First-principles data

1. clean β-Mo$_2$N (001) surface, ordered monolayer of the amine C8H19N (R-NH2 → RNH2*, R = octyl), Γ = 5.54 molecules nm⁻², 1/cell: rev-vdW-DF2 (remark: not checked against measurements; r2SCAN+rVV10's magnetism here may be an artefact; the uncoated surface has a lower, rebuilt form) reaction energy per molecule (from the uncoated surface and the gas, negative if favourable) -1.63 eV, reaction energy per area (from the uncoated surface and the gas, negative if favourable) -9.0 eV/nm²
2. ZrSiO$_4$ (I4$_1$/amd), La-La pair (La$_\text{Zr}$–La$_\text{Zr}$), charge +2, spin 2, about C2 symmetry, nucleus: O with 1 Si at 1.65 Å and 2 Zr at 2.20 to 2.30 Å, 2.3 Å from the atom with the most spin, mean of 2 alike: r²SCAN on HSE06 geometries (remark: the defect's images may have set the spin's place) quadrupole coupling eQVzz/h of ¹⁷O 3.29 MHz, net spin on the atom (in its Voronoi cell) 0.284 electrons
3. rutile GeO$_2$, Mo-for-Ge substitution, charge +1, spin 1/2, about D2h symmetry, nucleus: O with 3 Ge at 1.85 to 1.92 Å, 4.5 Å from the atom with the most spin, mean of 4 alike: r²SCAN on HSE06 geometries (remark: in a test radical the isotropic part was over 25% off the all-electron value) isotropic ¹⁷O hyperfine coupling a -1.09 MHz, axial ¹⁷O hyperfine coupling b (A∥ = a + 2b) -0.47 MHz
4. α-cristobalite SiO$_2$(101) with a single-silanol density of 4.9 nm⁻², band of the O-H stretch of OH bonded to Hf and Si (one mode per cell) at the reacting site after the step O-Hf(NEtMe)(OH)2* + H2O → O-Hf(OH)3* + HNEtMe (earlier: Hf(NEtMe)4 binds at O-H and loses NEtMe as HNEtMe, then H2O replaces the grafted group's NEtMe with OH, releasing HNEtMe (twice)), cell area 1.6 nm²: r²SCAN+rVV10 (remark: not checked against measurements; the product may have lower forms) infrared intensity (per cell, field normal to the surface) 13 km/mol
5. the gas-phase protolysis SiH2(N(CH3)2)(OH) + H2O → SiH(N(CH3)2)(OH)2 + H2: ωB97X-D3(BJ) reaction entropy at 298 K and 1 bar -31.6 J/(mol K), zero-point contribution to the reaction enthalpy -13.4 kJ/mol
6. near-interfacial V_Si center in a Si$_2$N$_2$O-on-Si(001) stack, d = 9.0 Å into Si from interface 2, 4 bonded Si neighbours: r2SCAN (remark: one site in one model; a nearby site is lower; a lower state of another sort isn't counted; a broken-symmetry spin state; the same calculation in HSE06 missed its lab check) effective correlation energy U (charge +1) 0.19 eV
7. a-InGaZnO (In:Ga:Zn = 2:3:1), O atom (bonded to 1 In, 1 Ga and 1 Zn; 2.99 Å from the defect) at an O vacancy holding one H (charge +1; as H on metal; the missing O was bonded to 2 In, 1 Ga and 1 Zn; nearest metals Ga at 2.1 Å, In at 2.2 Å, Zn at 2.3 Å, In at 2.9 Å and Ga at 3.5 Å): HSE06 on r²SCAN geometries (remark: such values missed their lab check; a learned potential made the glass) quadrupole coupling C_Q of ¹⁷O 4.44 MHz
8. rutile TiO$_2$ (P4$_2$/mnm), Ir-for-Ti substitution, net magnetization 2 μB (q = +3), 3 μB (q = +2): HISS (remark: the spin is unsure; depends on the cell's size; such values missed their lab check) vertical emission energy if radiative (electron capture at charge +3) 2.64 eV